NbWSSe3 (P3m1), neutral Nb vacancy, 24-atom cell, from the pure elements by DFT (PBE) (remark: doubtful: it includes the strain energy of another functional's geometry) -> formation energy 4.48 eV
CoV$_2$O$_6$ (C2/m), Mo atom occupying a vanadium lattice site (Mo$_\text{V}$), substitution level 1/6 by DFT (PBEsol) -> substitution energy 1.42 eV
HfTi2V2N5 (Immm) by DFT (PBEsol) -> formation energy -1.63 eV/atom
anatase HfO$_2$, neutral Hf monovacancy (V$_\text{Hf}$), cell size N$_{atoms}$ = 30 by WC -> net spin moment of the cell 4 μB, largest spin moment on one atom 0.398 μB
AgCuIn$_4$ (I422), (100) surface plane, thickness t = 10.3 Å by vdW-DF2 (remark: doubtful: it includes the strain energy of another functional's geometry) -> surface energy 0.32 J/m2
NaLiB$_2$O$_4$ (Pc) by hybrid DFT (HSE06) -> computed band gap 6.75 eV
Al$_4$TeSe$_2$S (P3m1), neutral Se monovacancy (V$_\text{Se}$) (site 1 of 2), relative to the pure elements, supercell of 32 atoms by PBE+D3(BJ) -> formation energy 3.50 eV
AgPb$_4$ (Ccce) by PBE+D3(BJ) -> volume 29.0 Å³/atom
BaO$_2$ (Immm), neutral Li interstitial (Li$_\text{i}$), O-rich chemical potentials, 24 atoms per supercell, biaxial ε$_∥$ = -1.6% in (100) by DFT (PBEsol) -> formation energy 1.18 eV
Zn$_3$CdTe$_2$Se$_2$ (Fmm2) by DFT (PBE) -> computed band gap 0.65 eV
VCrBr$_6$, 2D form by DFT (r2SCAN) (remark: doubtful: it includes the strain energy of another functional's geometry) -> energy of mixing from CrBr3 and VBr3 as such sheets 13.31 meV/atom
In$_3$Al$_2$P$_5$ (Cm), neutral P monovacancy (V$_\text{P}$) (site 3 of 5), relative to the pure elements, supercell of 30 atoms by DFT (PBE) -> formation energy 4.15 eV
rock salt ZrAs, neutral As monovacancy (V$_\text{As}$), cell size N$_{atoms}$ = 32 by DFT (PBE) -> mean outward shift of the defect site's first shell of neighbours 0.115 Å, largest shift of a host atom 0.115 Å
GeTe, 2D form by HSE03 -> ionization energy 4.35 eV
GaAlP$_2$ (R3m), As atom occupying a P lattice site (As$_\text{P}$) (next to 3 Al and 1 P), substitution level 1/14 by DFT (PBEsol) (remark: doubtful: it includes the strain energy of another functional's geometry) -> substitution energy 0.36 eV
Bi$_4$Se$_3$S$_2$Te (Cm) by PBE+D3(BJ) -> formation energy -0.36 eV/atom